We ran N12 on Ba₄Co₄SiGe₃ in I4mm (+0.5% biaxial strain in the (001) plane) and found that its volume is 25.7 Å³/atom.

We ran DFT-HSE06 on KVCl₆ in F4̄3m (-2% uniaxial strain along [111]) and found that its lattice constant a is 9.872 Å, its density is 2.091 g/cm³, its mean distance to the nearest neighbour is 2.398 Å, its shortest distance from K to its first shell of neighbours is 3.465 Å, its longest distance from K to its first shell of neighbours is 3.529 Å and its mean transverse strain is 0.832 %.

We ran DFT-PBEsol on an isolated sheet of ZrS₂ and found that its ionization energy is 6.37 eV.

When La₂NiCu in Fm3̄m is calculated with OFR2 (remark: doubtful: it includes the strain energy of another functional's geometry), the energy relative to the P21/m structure is 81.52 meV/atom.